a-SiO2 surface, F surface density 4.1 nm⁻², ligand transfer F* + BBr3 → Br* + BFBr2, which hands Br to a top Si atom (originally bonded to 3 O and 1 F), 1.45 nm² surface cell / transition-state theory on ωB97M-V//r²SCAN+rVV10 (remark: r2SCAN+rVV10 missed its lab check on barriers; one patch of a glass that a learned potential made; the surface is metastable, as it has a lower form) / log10 of the pseudo-first-order rate constant in s⁻¹ per free site, from the gas at 1 Torr and 150 °C -12.6 / log10 of the pseudo-first-order rate constant in s⁻¹ per free site, from the gas at 1 Torr and 250 °C -10.1 / log10 of the pseudo-first-order rate constant in s⁻¹ per free site, from the gas at 1 Torr and 350 °C -8.4 / log10 of the unimolecular rate constant in s⁻¹ at 150 °C, adsorbed state to transition state -6.9 / log10 of the unimolecular rate constant in s⁻¹ at 250 °C, adsorbed state to transition state -3.3 / log10 of the unimolecular rate constant in s⁻¹ at 350 °C, adsorbed state to transition state -0.9
amorphous InZnO_x (In/Zn = 1/2), O atom (bonded to 1 In and 3 Zn; 3.23 Å from the defect) at interstitial H (charge -1; as H on metal; nearest metals Zn at 1.6 Å, In at 2.2 Å, Zn at 2.4 Å, In at 3.1 Å and Zn at 3.1 Å) / r2SCAN meta-GGA (remark: not checked against measurements; a learned potential made the glass; usually not the lowest form at this charge; without the cell's charged background, about 0.2 eV higher per unit of positive charge; with the core hole its sign may differ) / initial-state oxygen 1s core-electron binding energy minus its mean value in the film without defects 0.02 eV / O 1s binding energy shift without final-state effects, relative to the same atom in the absence of the defect 0.12 eV
non-crystalline SiOₓ of composition x = 1.5 (Si44O66 cell), one triplet O2 molecule, min.-energy site, 1 cell, d(center–nearest atom) = 2.82 Å in pristine glass, min. contact d(O···O) = 2.83 Å / r²SCAN on r²SCAN+rVV10 geometries (remark: not checked against measurements; the glass is a bond-switching model; the search can miss sites where the gas takes an electron or reacts) / insertion energy (from the gas phase, negative when bound) -0.08 eV
HfZrO4 (space group Pc), C on O's site next to F on O's site, polar orthorhombic phase, Hf and Zr in alternate (001) planes, charge -2, spin 1/2, on the O site with 1 Hf and 2 Zr at a mean 2.11 Å and the O site with 2 Hf and 2 Zr at a mean 2.19 Å, about C1 symmetry, nucleus: Zr with 7 O at 2.08 to 2.22 Å, 3.31 Å from the atom with the most spin / r²SCAN on HSE06 geometries (remark: hardly checked against measurements for such a metal; the orbital term is left out, and may be large; the isotropic part lacks core polarization; in a test radical the isotropic part was over 25% off the all-electron value) / axial hyperfine parameter b of ⁹¹Zr (defined by A∥ = a + 2b) -4.31 MHz
Ag-decorated Σ3(112)/[1-10] STGB in fcc-Rh, solute coverage 1.41 atoms/nm² / RPBE (remark: the same calculation in r2SCAN missed its lab check) / segregation energy at the most stable site, relative to the most stable site in bulk Rh (negative = bound) -0.36 eV
zinc-blende GaP (space group F-43m, no. 216), gallium vacancy, spin-polarized, total moment 3 μB at charge state 0 and 2 μB at charge state -1 / DD-r²SCAN (remark: the spin is unsure; such values missed their lab check) / Franck–Condon energy E_FC in final charge state 0, from the ground-state geometry of initial charge state -1 0.22 eV / Huang–Rhys factor for lattice relaxation after the charge-state change -1 → 0, evaluated in charge state 0 15 / effective vibrational energy ħΩ of the charge 0 state along the 0/-1 configuration coordinate 14 meV / Franck–Condon energy E_FC in final charge state -1, from the ground-state geometry of initial charge state 0 0.30 eV / Huang–Rhys factor for lattice relaxation after the charge-state change 0 → -1, evaluated in charge state -1 17 / effective vibrational energy ħΩ of the charge -1 state along the 0/-1 configuration coordinate 16 meV
NbI5* → NbI4* + I* on the Si-terminated NbSi2(10-12) surface with 3.3 N(CH3)2/nm² preadsorbed, surface cell area 1.53 nm² / rev-vdW-DF2 (remark: this method missed its lab check on clean surfaces' barriers; the barrier may be too high, as the path starts above the reactants' lowest state; the saddle has no imaginary mode on a rigid slab; the surface itself rearranges; the layer rearranges into a higher form than its reference, and a lower one may exist; the search may have missed a lower arrangement of the layer) / transition-state energy relative to the adsorbed reactant 0.99 eV / E_TS − E(gas-phase reactant) -1.69 eV / difference in gas-referenced transition-state energy between the covered and clean surfaces (covered − clean) 1.79 eV
elementary step Hf(CH3)* + H* -> Hf* + CH4* on the Si-terminated HfSi(210) surface (axes b < c < a) / optB88-vdW//rev-vdW-DF2 (remark: this method puts whole depositions too far uphill) / reaction energy at infinite separation of the adsorbed species 0.46 eV
bare TiN(100), Si atom (in Cl2Si; bonded to 2 Cl, and to N and Ti of the surface) of the adsorbed product of the step SiCl3* → SiCl2* + Cl* (earlier: Si2Cl6 dissociates at its bond to SiCl3; SiCl3 = trichlorosilyl), coverage 0.86 per nm² / r²SCAN ΔSCF on r²SCAN+rVV10 geometries (remark: not checked against measurements; the program warned about the relaxation's electronic state; the product may have lower forms) / E_B(Si 2p3/2) + Φ(adsorbate-free surface) − E_B(Si 2p3/2, Si bonded to 3 Cl and Si in Si2Cl6 gas) -5.34 eV / silicon 2p3/2 binding energy shift excluding final-state relaxation (measured from Si with 3 Cl and one Si as bonded neighbours in Si2Cl6 vapour, aligned to the vacuum level by adding the adsorbate-free work function) -2.78 eV / core-hole relaxation part of the work-function-corrected ΔE_B(Si 2p3/2) w.r.t. Si attached to 3 Cl and Si in gas-phase Si2Cl6 (adsorbate-free surface's φ added) -2.56 eV
wurtzite GaN (space group P6_3mc, no. 186), complex formed by a nitrogen self-interstitial and boron at the gallium position, charge 0, Cs symmetry, atom: the defect's B, with 4 N as neighbours / r2SCAN meta-GGA / on-site force constant along the stiffest axis (all other atoms fixed) 32.1 eV/Å² / on-site IFC (intermediate axis, other atoms fixed) 16.4 eV/Å² / on-site force constant along the softest direction (all other atoms fixed) 14.9 eV/Å²
Zr (space group P6_3/mmc, no. 194), interstitial lithium (Li_i) diffusion / PBEsol on r²SCAN geometries (remark: not checked against measurements) / solution energy at the highest saddle point, relative to bulk Li 2.49 eV
Ga2O3 in the amorphous state, O atom (bonded to 3 Ga; 2.73 Å from the defect) at interstitial H (charge +1; as a hydroxyl; nearest metals Ga at 2.4 Å, Ga at 2.5 Å, Ga at 2.5 Å, Ga at 2.6 Å and Ga at 3.0 Å) / LAK on r²SCAN geometries (remark: such values missed their lab check; a learned potential made the glass) / C_Q(¹⁷O) 6.04 MHz
amorphous Ga-Zn oxide (Ga:Zn = 1:2), Zn atom (with a share of the trapped electrons; neighbours O at 1.98, 2.04 and 2.23 Å; nearest metal Zn at 2.34 Å; 4.12 Å from the defect) at interstitial H (charge -1; as a hydroxyl; nearest metals Zn at 2.2 Å, Zn at 2.4 Å, Zn at 2.4 Å, Zn at 2.4 Å and Zn at 2.7 Å) / LAK ΔSCF on r²SCAN geometries (remark: not checked against measurements; a learned potential made the glass; metals trap two of the electrons, and in HSE06 such forms are almost never as stable as charge +1; includes a lasting rearrangement of the glass; without the cell's charged background, about 0.2 eV higher per unit of positive charge) / XPS chemical shift ΔE_b of the Zn 2p level relative to its mean in the defect-free film -0.50 eV
amorphous phase of InGaZnO4 (270 K/ps quench), O atom (bonded to 1 In, 1 Ga and 2 Zn; 2.87 Å from the defect) at an O vacancy holding one H (charge -1; as H on metal; the missing O was bonded to 1 In, 1 Ga and 2 Zn; nearest metals Ga at 1.7 Å, Zn at 1.9 Å, In at 2.1 Å, Zn at 2.2 Å and Zn at 3.4 Å) / r2SCAN meta-GGA (remark: not checked against measurements; a learned potential made the glass; metals trap two of the electrons, and in HSE06 such forms are almost never as stable as charge +1; without the cell's charged background, about 0.2 eV higher per unit of positive charge; with the core hole its sign may differ) / initial-state oxygen 1s core-electron binding energy minus its mean value in the film without defects 0.22 eV / O 1s binding energy shift without final-state effects, relative to the same atom in the absence of the defect -0.14 eV
alpha-Al2O3, lithium at the aluminum position, spin-polarized, total moment 1 μB at charge state +1 and 0 μB at charge state 0 / DD-r²SCAN (remark: such values missed their lab check) / Franck–Condon energy E_FC in final charge state +1, from the ground-state geometry of initial charge state 0 1.56 eV / Huang–Rhys factor for lattice relaxation after the charge-state change 0 → +1, evaluated in charge state +1 23 / effective vibrational energy ħΩ of the charge +1 state along the +1/0 configuration coordinate 61 meV / Franck–Condon energy E_FC in final charge state 0, from the ground-state geometry of initial charge state +1 1.73 eV / Huang–Rhys factor for lattice relaxation after the charge-state change +1 → 0, evaluated in charge state 0 24 / effective vibrational energy ħΩ of the charge 0 state along the +1/0 configuration coordinate 66 meV
the aqueous cleavage of the Sn-O bond of Sn(OH)F2-OSn(OH)3 (a cluster model of SnO2) by HF, 3 further explicit waters, etchant at 1 mol/L, an alternative to the lowest path found, a path on which the metal first binds the new group / PBE0-D3(BJ)/SMD//B3LYP-D4 (remark: this method missed its lab check; the metal has fewer neighbors than in many solids, so may react far more easily than its film; the metal may hold too few waters; ωB97M-V's barriers on metals are below measured ones; forms with a further bridge, which can be much lower, were left out) / ΔG‡(25 °C, largest rise from reactants or any earlier minimum) 59.5 kJ mol⁻¹
a-HfO2 with each replaced O exchanged for 2 F, 0.8 per nm², starting from the bare surface, recoil ejection of F from the surface, F sitting 0.57 Å below the top atom, 2-fold coordinated to substrate Hf, kicked straight out along the normal, lateral cell area 1.19 nm², 0 K / r2SCAN meta-GGA (remark: a learned potential made the glass) / mean F–Hf anchoring bond length, pre-kick 2.16 Å / q(F) of the kicked atom (Bader partitioning, before recoil) -0.76 e / average Bader charge on the bonded Hf neighbours prior to recoil 2.64 e
clean Si(001)-(2×1) surface, band of the antisymmetric Ge-Si stretch of Si bonded to two Cl and two Ge (mixed with the skeletal bend at Si bonded to two Cl and two Ge; one mode per cell) at the reacting site after the step SiCl2(g) → SiCl2* (at neighbouring atoms of two dimers in one row (bare Ge and bare Ge)), cell area 2.4 nm² / rev-vdW-DF2 (remark: the product may have lower forms) / harmonic wavenumber 311 1/cm
Si0.5Ge0.5(100)(2×1) with two Cl per dimer (one on each atom), etch step (*Si)GeCl3 + *Si-Cl → *Si-*Si + GeCl4(g), where the two that stay were already bonded before the step (GeCl4 leaving, with a neighbour's Cl; once the site has reacted with 2 HCl), reaction site: Ge, initial bonds to Cl: 2.15, 2.16 and 2.16 Å, to Si: 2.45 Å, bond broken: 2.45 Å, cell area: 1.22 nm² / HSE06-D3(BJ)//r²SCAN+rVV10 with a ωB97M-V cluster correction (remark: not checked against measurements; includes the strain of a crowded layer; may include the relief of strain in an etched pit; one random arrangement of the alloy) / reaction energy to the pre-desorption adsorbed state 1.37 eV
reaction (CH3)2NNH2* → N(CH3)2* + NH2* on Ru(0001) precovered with 1.3 dmpd per nm², 1.59 nm² cell, dmpd: 2,4-dimethylpentadienyl / harmonic transition-state theory on optB88-vdW//rev-vdW-DF2 (remark: the same calculation in rev-vdW-DF2 missed its lab check on clean surfaces' barriers; any barrier to entering the layer is left out; may be too fast, as any rise to the separated fragments isn't counted) / log10 of the probability of reaction per impinging gas molecule at 300 °C, provided the layer does not block it 0.0
interstitial O at the coincidence interface of C54 TiSi2(001) with N-terminated wurtzite AlN(000-1), one solute atom per 0.79 nm², matched at 4:9 surface cells, rotated by 0.1°, AlN strained by 2.5% and 1.9%, with a the shortest axis and c the longest / DFT (PBEsol) (remark: not checked against measurements; an idealized interface, with no sites tried inside the AlN) / segregation energy at the most stable site, relative to an interstitial site in bulk TiSi2 (negative = favourable) -2.74 eV
monoclinic ZrO2 (space group P2_1/c, no. 14), carbon at the oxygen position, O site, CN = 3 (Zr), d_avg = 2.09 Å, M = 1 μB (q = +5), 0 μB (q = +4), metastable at q = +4 / HSE06 hybrid DFT (remark: it has rearranged away from the named sites; one charge is never the lowest (negative U); such values missed their lab check) / Franck–Condon energy E_FC in final charge state +5, from the ground-state geometry of initial charge state +4 1.69 eV / Huang–Rhys factor for lattice relaxation after the charge-state change +4 → +5, evaluated in charge state +5 46 / effective vibrational energy ħΩ of the charge +5 state along the +5/+4 configuration coordinate 33 meV / Franck–Condon energy E_FC in final charge state +4, from the ground-state geometry of initial charge state +5 1.66 eV / Huang–Rhys factor for lattice relaxation after the charge-state change +5 → +4, evaluated in charge state +4 34 / effective vibrational energy ħΩ of the charge +4 state along the +5/+4 configuration coordinate 45 meV
gas-phase ion-pair formation e⁻ + AcOnBu → CH3CH2CH2CH2O⁻ + CH3CO⁺ + e⁻, parent molecule: butyl acetate / CCSD(T)//ωB97X-D3(BJ) (remark: not checked against measurements) / 0 K thermochemical threshold energy 9.44 eV
cubic ZnS, complex formed by a zinc vacancy and sodium at the zinc position, lowest-energy configuration for each charge state / DD-r²SCAN (remark: the pair may not be bound; not checked against measurements) / minimum principal component of the elastic dipole tensor, charge state -3, Fermi level at the valence band maximum (positive for expansion) 1.6 eV / P_2 (principal elastic dipole components ordered P_1 ≤ P_2 ≤ P_3, positive = expansive), q = -3, E_F = E_VBM 2.7 eV / largest elastic dipole eigenvalue at charge -3, Fermi energy at the valence-band maximum (positive if the lattice expands) 3.5 eV